DFT results

crystal	case	theory	remark	piezoelectric strain constant d31 [pm/V]	piezoelectric strain constant d32 [pm/V]	piezoelectric strain constant d15 [pm/V]	piezoelectric strain constant d24 [pm/V]
Pca2₁ ZrO₂ with 25% Ti on the cation sites	stress-free, one quasi-random Zr24Ti8O64 cell, single domain, axis 1 the long one and 3 along the polarization as counted from fluorite	LDA	not checked against measurements; uncertain, as one strain is very soft	-6.2	-3.6	-7.5	13.3